HfCl4 on dehydrated amorphous SiO2 with strained, exposed Si and 1.4 free OH/nm², non-dissociative adsorption, θ = 0.69 nm⁻² by r²SCAN+rVV10 (remark: one small patch, and a learned potential made the glass; the surface is metastable, as it has a lower form; at best metastable, as a reacted form is lower in r2SCAN+rVV10) -> deformation energy of the surface 0.15 eV, deformation energy of the adsorbate 0.44 eV, interaction energy of the deformed adsorbate and surface -1.82 eV, nonlocal dispersion term of the adsorption energy -0.44 eV, zero-point energy change on adsorption 0.02 eV, highest harmonic wavenumber of the adsorbate 385 cm-1